DFT results

1. sodium niobate (I4/m): DD-r2SCANH with spin-orbit coupling DD-r²SCANH direct–fundamental gap difference E$_g$,dir − E$_g$ 0.03 eV